r2SCAN+rVV10//rev-vdW-DF2 gives atomic O adsorbed on Ru(0001) precovered with 2.0 tmm per nm² (1.02 nm² cell, tmm: trimethylenemethane) (remark: the same calculation in rev-vdW-DF2 missed its lab check on clean surfaces) a formation energy referenced to gas-phase H2O and H2 of -0.62 eV and a shift in adsorption energy vs. the clean surface (positive if weaker) of 0.10 eV.

optB88-vdW//rev-vdW-DF2 predicts that SiH2N(CH3)2 surface species on a Mo3Si(110) slab with silicon termination (remark: the same calculation in rev-vdW-DF2 missed its lab check) has a formation energy (gas-phase reference states: CH4, NH3, SiH4, H2) of -0.23 eV.

r2SCAN gives interstitial F in amorphous In-Zn oxide (In:Zn = 1:5) (at a site where it rests at charge -1 as a fluoride ion, with F bonded to Zn at 1.95 Å, Zn at 2.04 Å, Zn at 2.10 Å, Fermi level at the conduction band minimum, against ½F2) (remark: a learned potential made the glass; not checked against measurements; one site in one model) an E_form, charge state -1 of -2.64 eV.

rev-vdW-DF2 predicts that RuH adsorbed on Ru/Si-terminated CsCl-type RuSi(110) (remark: this method missed its lab check) has a formation energy with respect to solid Ru and gas-phase H2 of 1.38 eV.

rev-vdW-DF2 gives SiH2Cl adsorbed on Sc/Si-terminated ScSi(010) (axes c < a < b) (remark: this method missed its lab check; some starts fell apart, so it may be short-lived) an E_f [SiH4(g)/HCl(g)/H2(g) reference] of -2.14 eV.

rev-vdW-DF2 predicts that CCHCO adsorbed on the Mo (110) facet (remark: this method missed its lab check) has an E_f [CH4(g)/H2O(g)/H2(g) reference] of 2.42 eV.

optB88-vdW//rev-vdW-DF2 predicts that CH2 on the Co/Si-terminated (100) surface of CoSi at an initial SiCl coverage of 9.4 nm⁻² (A = 1.17 nm²) (remark: the same calculation in rev-vdW-DF2 missed its lab check on clean surfaces; the layer rearranges into a higher form than its reference, and a lower one may exist) has a formation energy referenced to gas-phase CH4 and H2 of 1.40 eV and a shift in adsorption energy vs. the clean surface (positive if weaker) of 0.57 eV.

RPBE//rev-vdW-DF2 gives CH3CNCH2/θ-CuAl2(001) (Al-terminated) (remark: the same calculation in rev-vdW-DF2 missed its lab check) an E_f [CH4(g)/NH3(g)/H2(g) reference] of 3.71 eV.

HISS gives interstitial carbon close to the interface of SiO2 with the (1-100) face of 4H-SiC (1.1 Å into the amorphous SiO2 from interface 1, bonded to 1 C + 1 O at charge +2, bonded to 1 O + 2 Si at charge -2, Fermi level at the VBM of 4H-SiC, against graphite) (remark: one site in one model; includes a wider rearrangement of the stack; not checked against measurements) an E_form(q = -1) of 6.88 eV.

optB88-vdW//rev-vdW-DF2 predicts that CH2C(O)CHNCH adsorbed on the Cu (111) facet (remark: the same calculation in rev-vdW-DF2 missed its lab check) has a formation energy (gas-phase reference states: CH4, NH3, H2O, H2) of 6.68 eV.

optB88-vdW//rev-vdW-DF2 gives CN/PtSi(011), Si-terminated, axes b < a < c (remark: the same calculation in rev-vdW-DF2 missed its lab check) an E_f [CH4(g)/NH3(g)/H2(g) reference] of 2.14 eV.

rev-vdW-DF2 gives SiBr2I(ads) on Si-terminated TiSi2(111), C54 phase (remark: this method missed its lab check) a formation energy (gas-phase reference states: HBr, SiH4, HI, H2) of -3.41 eV.

HSE06 predicts that near-interfacial V_O in an amorphous Al2O3/InGaZn4O7 bilayer, both layers amorphous (at a depth of 0.1 Å in amorphous Al2O3 from interface 1, with 2 Al and 2 Zn nearest neighbors, E_F = E_VBM of a-InGaZn4O7, relative to molecular O2) (remark: one site in one model; not converged with the cell's size; not checked against measurements) has an E_form(q = 0) of 4.99 eV.

HISS gives interstitial oxygen in amorphous In2O3 (at a site where it rests at charge 0 as a peroxide ion, with O bonded to In at 2.20 Å, In at 2.49 Å, In at 2.58 Å, In at 2.65 Å, and O bonded to In at 2.21 Å, In at 2.27 Å, In at 2.31 Å, Fermi level at the conduction band minimum, against ½O2) (remark: a learned potential made the glass; not checked against measurements, and a related check on crystals missed; a single hole may be bound too weakly; one site in one model) an E_form, charge state -1 of 0.87 eV.

r2SCAN+rVV10//rev-vdW-DF2 predicts that Ti(N(CH3)2)2(C2H5)Cl adsorbed on Al-terminated γ-TiAl(110) (remark: the same calculation in rev-vdW-DF2 missed its lab check; the slab's lower magnetic state isn't used) has a formation energy referenced to solid Ti and gas-phase CH4, NH3, HCl and H2 of 0.84 eV.

optB88-vdW//rev-vdW-DF2 predicts that Ir(cyclo[CH2CH2CHCHCH2CHCHCH])(EtCp) adsorbed on Al/Ir-terminated IrAl(110) (remark: the same calculation in rev-vdW-DF2 missed its lab check) has a formation energy relative to Ir(s), CH4(g) and H2(g) of 13.68 eV.

r2SCAN gives an interstitial O2 molecule in amorphous InGaZnO4 of low density (4.75 g/cm³) (at a site beside a void where it rests at charge 0 as a triplet O2 molecule, with O bonded to no metal, and O bonded to no metal, Fermi level at the conduction band minimum, against O2 gas) (remark: a learned potential made the glass; not checked against measurements, and a related check on crystals missed; without dispersion; one site in one model; in a larger cell the conduction band may take its electrons) an E_form, charge state -2 of 0.16 eV.

HISS predicts that F_i in a-In-Zn-O (In:Zn = 5:1) (at a site where it rests at charge -1 as a fluoride ion, with F bonded to In at 2.16 Å, In at 2.40 Å, In at 2.47 Å, In at 2.50 Å, Fermi level at the conduction band minimum, against ½F2) (remark: a learned potential made the glass; not checked against measurements; one site in one model) has an E_form, charge state -1 of -2.86 eV.

optB88-vdW//rev-vdW-DF2 predicts that SiHOH adsorbed on Si-terminated hexagonal MoSi2(10-11) (remark: the same calculation in rev-vdW-DF2 missed its lab check) has an E_f [H2O(g)/SiH4(g)/H2(g) reference] of -1.69 eV.

HSE06 predicts that one added water molecule (whole or as two hydroxyls) in amorphous In-Ga oxide (In:Ga = 1:1) (at a site beside a void where it rests at charge 0 as two hydroxyls, with O bonded to In at 2.13 Å, In at 2.21 Å, and O bonded to In at 2.13 Å, In at 2.14 Å, Fermi level at the conduction band minimum, against water vapour) (remark: a learned potential made the glass; not checked against measurements, and a related check on crystals missed; without dispersion; one site in one model) has an E_form, charge state 0 of -0.68 eV.

RPBE//rev-vdW-DF2 predicts that Al(C2H5)3I adsorbed on Al-terminated Al3Ta(110) (remark: the same calculation in rev-vdW-DF2 missed its lab check) has a formation energy (reference phases: Al(s), CH4(g), HI(g), H2(g)) of 3.55 eV.

optB88-vdW//rev-vdW-DF2 gives Ta((CH3)3CN)(NH2) adsorbed on N-terminated ε-TaN(10-11) (remark: the same calculation in rev-vdW-DF2 missed its lab check) a formation energy (reference phases: Ta(s), CH4(g), NH3(g), H2(g)) of -0.53 eV.

HSE06+D3(BJ) predicts that interstitial H near the interface of h-BN on monolayer MoS2 (3.6 Å into the h-BN from interface 2, bonded to 1 N at charge +1, bonded to 2 B at charge -1, Fermi level at the VBM of monolayer MoS2, against H2 molecules) (remark: one site in one model; includes a wider rearrangement of the stack; not converged with the cell's size; not checked against measurements) has an E_form(q = +1) of -0.66 eV.

HSE06 (relaxed in HSE06) predicts that nitrogen substituting for oxygen in amorphous indium gallium zinc oxide (In:Ga:Zn = 1:1:2) (on a threefold O site with Ga (1.84, 1.88 Å) and Zn (1.97 Å) neighbors in the defect-free host, Fermi energy at the conduction band edge, with respect to ½N2 and ½O2) (remark: a learned potential made the glass; not checked against measurements, and a related check on crystals missed; one site in one model) has an E_form, charge state 0 of 4.30 eV and an E_form, charge state -1 of 3.70 eV.